Computed values

According to HSE12s, Zn3Hg3SSe5 (P3m1) (+3.6% equibiaxial strain in (0001)) has a calculated Eg^dir of 0.753 eV.
At the r2SCAN+D3(BJ) level, ordered W0.5Mo0.5S2 (P-6m2) shows a V/N of 17.9 Å^3/atom.
According to r2SCAN50, MgC2 (P42/mnm) (+1.5% biaxial strain in the (110) plane) has a calculated Eg^dir of 6.669 eV.
According to BEEF-vdW, ordered Mg0.5Zn0.5Pt3 (Fm-3m) (-2.4% biaxial strain in (111), no Poisson relaxation) has a D(E) averaged from about 0.2 eV below to about 0.2 eV above EF of 0.912 states/eV per atom, a strain-induced change in total energy of 25.54 meV per atom and a half-trace of the in-plane stress tensor (compression negative) of -11.79 GPa.
At the r2SCAN level, Pt3Ni4 (Imm2) shows a D(E) averaged from about 0.2 eV below to about 0.2 eV above EF of 1.045 states/eV per atom, a spin polarization near the Fermi level of -67.58 % and a largest local magnetic moment (spin contribution) of 0.871 Bohr magnetons.
At the PBEsol+DMFT level, Ni3Fe7 (C2/m) shows a maximum long-time d-shell magnetic moment in the paramagnetic phase of 1.606 Bohr magnetons, a max. instantaneous d moment of 2.287 Bohr magnetons and a m*/m_band of 3.437.
According to HSE06, NaP3O8 (C2/m) ([001] axis strained uniaxially by -3%) has a calculated Eg^dir of 6.924 eV.
According to PBEsol, CuCd2AlTe4 (I-42m) has an electron effective mass m* of 0.08 m_0.
According to BLYP, ordered Ta0.5Nb0.5Pd3 (P-6m2) has a D(E) averaged from about 0.2 eV below to about 0.2 eV above EF of 0.521 states/eV per atom.
At the r2SCAN level, Pb5HgS4Se2 (P-6m2) (remark: doubtful: the gap is so narrow that the bands may be inverted) shows a directionally averaged hole effective mass (harmonic mean) of 0.267 m_0.
At the r2SCAN level, CoHfGe (Pnma) ([010] axis strained uniaxially by +1%) shows a D(E) averaged from about 0.4 eV below to about 0.4 eV above EF of 0.664 states/eV per atom, a strain-induced change in total energy of 0.963 meV per atom and a σ (uniaxial, tension positive) of 1.987 GPa.
At the rVV10 level, C8H12S4 (P-1) (remark: doubtful) shows a directionally averaged hole effective mass (harmonic mean) of 1.992 m_0.